Calculations on Sr₂SnO₄ (space group Cmce) (at 10 GPa) with SCAN+rVV10 yield an average volume per atom of 14 Å³/atom.
With optB88-vdW, we obtain for ordered BaMg₀.₂₅Zn₀.₇₅Ge (space group I4̄2m) an average volume per atom of 27 Å³/atom.
Calculations on Cs₂MoF₅ (space group P4/mmm) ((001)-plane biaxial strain: +0.75%) with HSE06 hybrid DFT (remark: not the ground state) yield a calculated energy gap of 3.4 eV.
With MACE-MPA-0 (machine-learned potential), we obtain for CdInGaSe₂Te₂ (space group C2) (ε = +2.4% along [001], all other strain components zero) an energy relative to the unstrained structure of 2.208 meV per atom and a uniaxial stress σ (positive in tension) of 0.889 GPa.